Computed values

Within r2SCAN+rVV10, the fluorine interstitial (F(i)) in Nb2Te3 (C2/m) is found to have a binding energy (BE) of one additional F atom of 2.37 eV, an effective volume of one added fluorine atom of 79.9 Å^3 and a total magnetic moment of the cell with one extra F atom relative to the pristine cell of 0.00 μB. The fluorine interstitial (F(i)) in W5N6 (P6_3/mcm) was studied in r²SCAN, where its binding energy (BE) of one additional F atom equals -0.43 eV, its effective volume of one added fluorine atom equals 4.8 Å^3 and its total magnetic moment of the cell with one extra F atom relative to the pristine cell equals 0.00 μB. The fluorine interstitial (F(i)) in Ca2Pd9As3 (C2/c) was studied in r²SCAN, where its binding energy (BE) of one additional F atom equals 3.09 eV, its effective volume of one added fluorine atom equals 20.9 Å^3 and its total magnetic moment of the cell with one extra F atom relative to the pristine cell equals 0.00 μB. Interstitial F in Ti6N (P-31m) was studied in r²SCAN, where its binding energy (BE) of one additional F atom equals 4.20 eV, its effective volume of one added fluorine atom equals 3.5 Å^3 and its total magnetic moment of the cell with one extra F atom relative to the pristine cell equals 0.00 μB. The fluorine interstitial (F(i)) in Th4Pd15Zn (P4/mmm) was studied in r²SCAN, where its binding energy (BE) of one additional F atom equals 1.59 eV, its effective volume of one added fluorine atom equals 15.1 Å^3 and its total magnetic moment of the cell with one extra F atom relative to the pristine cell equals 0.00 μB. The fluorine interstitial (F(i)) in Cu7Ge (Fm-3m) was studied in r²SCAN, where its binding energy (BE) of one additional F atom equals 0.34 eV, its effective volume of one added fluorine atom equals 16.4 Å^3 and its total magnetic moment of the cell with one extra F atom relative to the pristine cell equals 0.00 μB. The fluorine interstitial (F(i)) in Sc2InN (P6_3/mmc) was studied in GGA-PBEsol, where its binding energy (BE) of one additional F atom equals 3.48 eV, its effective volume of one added fluorine atom equals 10.4 Å^3 and its total magnetic moment of the cell with one extra F atom relative to the pristine cell equals 0.00 μB. The fluorine interstitial (F(i)) in Ag17In9 (Cm) was studied in r²SCAN, where its binding energy (BE) of one additional F atom equals 2.51 eV, its effective volume of one added fluorine atom equals 11.0 Å^3 and its total magnetic moment of the cell with one extra F atom relative to the pristine cell equals 0.00 μB. The fluorine interstitial (F(i)) in Zr4SiN2 (Cmcm) was studied in GGA-PBEsol, where its binding energy (BE) of one additional F atom equals 2.49 eV, its effective volume of one added fluorine atom equals 7.6 Å^3 and its total magnetic moment of the cell with one extra F atom relative to the pristine cell equals 0.00 μB. Interstitial F in Ba3Zr2O7 (I4/mmm) was studied in r²SCAN, where its binding energy (BE) of one additional F atom equals 1.97 eV, its effective volume of one added fluorine atom equals 8.5 Å^3 and its total magnetic moment of the cell with one extra F atom relative to the pristine cell equals 1 μB. Within r²SCAN, the fluorine interstitial (F(i)) in B1 CrN (remark: with the framework broken) is found to have a binding energy (BE) of one additional F atom of -3.26 eV. The fluorine interstitial (F(i)) in HfZr5C4 (C2/m) was studied in r²SCAN, where its binding energy (BE) of one additional F atom equals 4.96 eV, its effective volume of one added fluorine atom equals 1.0 Å^3 and its total magnetic moment of the cell with one extra F atom relative to the pristine cell equals 0.00 μB. The fluorine interstitial (F(i)) in A15 Nb3Si was studied in r²SCAN, where its binding energy (BE) of one additional F atom equals 1.46 eV, its effective volume of one added fluorine atom equals 14.0 Å^3 and its total magnetic moment of the cell with one extra F atom relative to the pristine cell equals 0.00 μB. The fluorine interstitial (F(i)) in Sc2MgO (R-3m) was studied in r²SCAN, where its binding energy (BE) of one additional F atom equals 4.94 eV, its effective volume of one added fluorine atom equals 8.2 Å^3 and its total magnetic moment of the cell with one extra F atom relative to the pristine cell equals 0.00 μB. The fluorine interstitial (F(i)) in CaF2-type CoSi2 was studied in r²SCAN (remark: with the framework broken), where its binding energy (BE) of one additional F atom equals -0.37 eV. Within GGA-PBEsol, the fluorine interstitial (F(i)) in Ni3B (Pnma) is found to have a binding energy (BE) of one additional F atom of -1.48 eV, an effective volume of one added fluorine atom of 11.1 Å^3 and a total magnetic moment of the cell with one extra F atom relative to the pristine cell of 0.00 μB. Within r²SCAN, the fluorine interstitial (F(i)) in Co10GaB3 (Fm-3m) (remark: with a doubt in its output) is found to have a binding energy (BE) of one additional F atom of 1.23 eV. The fluorine interstitial (F(i)) in GeSi7 (P-43m) was studied in r²SCAN (remark: with the framework broken), where its binding energy (BE) of one additional F atom equals 1.55 eV. Within r2SCAN+rVV10, the fluorine interstitial (F(i)) in GaGe2Sb (I-42d) is found to have a binding energy (BE) of one additional F atom of 2.30 eV, an effective volume of one added fluorine atom of 2.7 Å^3 and a total magnetic moment of the cell with one extra F atom relative to the pristine cell of 0.00 μB. The fluorine interstitial (F(i)) in HfTiN2 (R-3m) was studied in r²SCAN, where its binding energy (BE) of one additional F atom equals -0.69 eV, its effective volume of one added fluorine atom equals 13.6 Å^3 and its total magnetic moment of the cell with one extra F atom relative to the pristine cell equals 0.00 μB. Within r²SCAN, the fluorine interstitial (F(i)) in MnCo7 (Fm-3m) is found to have a binding energy (BE) of one additional F atom of -0.22 eV, an effective volume of one added fluorine atom of 13.8 Å^3 and a total magnetic moment of the cell with one extra F atom relative to the pristine cell of 0.72 μB. The fluorine interstitial (F(i)) in Sc4SiS3 (I4/mmm) was studied in revTPSS, where its binding energy (BE) of one additional F atom equals 2.13 eV, its effective volume of one added fluorine atom equals 13.0 Å^3 and its total magnetic moment of the cell with one extra F atom relative to the pristine cell equals 0.00 μB. Within r²SCAN, the fluorine interstitial (F(i)) in Hg3ZnSe4 (I-42m) is found to have a binding energy (BE) of one additional F atom of 1.53 eV, an effective volume of one added fluorine atom of 2.2 Å^3 and a total magnetic moment of the cell with one extra F atom relative to the pristine cell of 0.00 μB. The fluorine interstitial (F(i)) in LaNi5Ge3 (Cmcm) was studied in r²SCAN, where its binding energy (BE) of one additional F atom equals 2.29 eV, its effective volume of one added fluorine atom equals 12.5 Å^3 and its total magnetic moment of the cell with one extra F atom relative to the pristine cell equals 0.00 μB. Within r²SCAN, the fluorine interstitial (F(i)) in WC-type VN is found to have a binding energy (BE) of one additional F atom of -1.67 eV, an effective volume of one added fluorine atom of 10.7 Å^3 and a total magnetic moment of the cell with one extra F atom relative to the pristine cell of 0.00 μB. Within r²SCAN, the fluorine interstitial (F(i)) in Nb14S5 (Pnma) is found to have a binding energy (BE) of one additional F atom of 1.97 eV, an effective volume of one added fluorine atom of 12.0 Å^3 and a total magnetic moment of the cell with one extra F atom relative to the pristine cell of 0.00 μB. The fluorine interstitial (F(i)) in ZnTi6N4 (Cmcm) was studied in r²SCAN, where its binding energy (BE) of one additional F atom equals 2.15 eV, its effective volume of one added fluorine atom equals 8.0 Å^3 and its total magnetic moment of the cell with one extra F atom relative to the pristine cell equals 0.00 μB. Within r²SCAN, interstitial F in Ti7SiN8 (Fm-3m) (remark: with the framework broken) is found to have a binding energy (BE) of one additional F atom of -0.19 eV. The fluorine interstitial (F(i)) in Mg2TeSe (R3m) was studied in r2SCAN+rVV10 (remark: may include the filling of a band), where its binding energy (BE) of one additional F atom equals 3.38 eV. The fluorine interstitial (F(i)) in Sc3Pt7Si4 (C2/m) was studied in r²SCAN, where its binding energy (BE) of one additional F atom equals 2.09 eV, its effective volume of one added fluorine atom equals 7.3 Å^3 and its total magnetic moment of the cell with one extra F atom relative to the pristine cell equals 0.00 μB. Within r²SCAN, interstitial F in CaGdO2 (R-3m) is found to have a binding energy (BE) of one additional F atom of 4.12 eV, an effective volume of one added fluorine atom of 15.8 Å^3 and a total magnetic moment of the cell with one extra F atom relative to the pristine cell of 1 μB. Within r²SCAN, the fluorine interstitial (F(i)) in Pd15InBi4 (P4/mmm) is found to have a binding energy (BE) of one additional F atom of 1.14 eV, an effective volume of one added fluorine atom of 16.7 Å^3 and a total magnetic moment of the cell with one extra F atom relative to the pristine cell of 0.00 μB.